1. Cu substituted at Si sites of the B20 CoSi(001)/WC-type TaN(0001) coincidence interface, Ta-terminated on the TaN side, one solute atom per 1.54 nm², matched at 8:21 surface cells, rotated by 0°, TaN strained by -0.5% and -1.5%: DFT-r2SCAN (remark: not checked against measurements; an idealized interface, with no sites tried inside the TaN; r2SCAN probably overstates its magnetism; the host has moments that may be an artifact; the interface was relaxed in a higher electronic state; the conductor would break within itself first) free-surface segregation energy from a substitutional site in bulk CoSi (negative if bound) (solute on the TaN fracture surface) 0.46 eV